formula	system	functional	electron affinity [eV]
SnZrF6	two-dimensional (2D) nanosheet, in-plane strain: +0.5%, biaxial	PBEsol	2.05